At the isotropic Eliashberg theory in r2SCAN level, NaBaSi (Cmcm) shows a superconducting T$_{c}$ within the isotropic approximation to Eliashberg theory of 0.0 K. According to revTPSS, orthorhombic Al$_{4}$CoSr (Pmma) has a calculated E$_{g}$ of 0.00 eV. According to r2SCAN+rVV10, orthorhombic ZnSr$_{2}$Li$_{2}$ (Immm) has a density ρ of 2.80 g cm⁻³, a signed distance to the hull of all other phases (positive above) of 54 meV per atom, an E$_{coh}$ of 1.79 eV atom⁻¹ and a D(E$_{F}$) of 0.68 per eV per atom. According to DD-r2SCANH, chalcopyrite-type NaPN$_{2}$ has an E$_{g}$^dir − E$_{g}$ (DD-r2SCANH) of 0.17 eV.